AgAm2Cl8 (space group C2/m) by r2SCAN+rVV10 → magnetisation 0.49 T, spin polarisation at Fermi level 100 %
Ce₃Al₂I₂ (space group No. 12) by r2SCAN+rVV10 → magnetisation 0.24 T, spin polarisation at Fermi level 8 %
NiTe₄O₁₂ (space group No. 1) by r2SCAN+U → magnetisation 0.11 T
La₉In₂Al (space group No. 123) by r2SCAN meta-GGA → magnetisation 0.058 T, spin polarisation at Fermi level 14 %
Pu₃BiH₃ (space group No. 223) by r2SCAN meta-GGA → magnetisation 1.62 T, spin polarisation at Fermi level 98 %
Y₃NiAl₂ (space group No. 62) by r2SCAN meta-GGA → magnetisation 0.051 T, spin polarisation at Fermi level 7 %
MnSbSe (space group No. 14) by r2SCAN meta-GGA → magnetisation 0.65 T, spin polarisation at Fermi level 97 %
NaCePu2S4 (space group P2/m) by r2SCAN meta-GGA → magnetisation 0.073 T, spin polarisation at Fermi level 18 %
Tl3Ce2NpS6 (space group C2/m) by r2SCAN+rVV10 → magnetisation 0.21 T
Ba₄InNb₃O₁₂ (space group No. 229) by r2SCAN meta-GGA → magnetisation 0.083 T, spin polarisation at Fermi level 100 %
Li₃CrV₄O₈ (space group No. 12) by r2SCAN+U → magnetisation 0.24 T
ScNiRu₂B (space group No. 123) by r2SCAN meta-GGA → magnetisation 0.044 T, spin polarisation at Fermi level 34 %